First-principles data

r2SCAN predicts that a Ga atom (neighbours O at 1.81, 1.83, 1.86 and 1.90 Å; nearest metal Zn at 2.93 Å; 3.64 Å from the defect) at interstitial H (charge +1; as a hydroxyl; nearest metals In at 2.6 Å, In at 2.7 Å, Ga at 3.0 Å, Ga at 3.0 Å and Zn at 3.4 Å) in am-InGaZnO4 (remark: not checked against measurements; a learned potential made the glass; without the cell's charged background, about 0.2 eV higher per unit of positive charge; with the core hole its sign may differ) has a ΔE_B(Ga 1s, initial state) with respect to the pristine-film Ga average of -0.12 eV and an initial-state ΔBE(Ga 1s) vs. the same atom without the defect of -0.32 eV.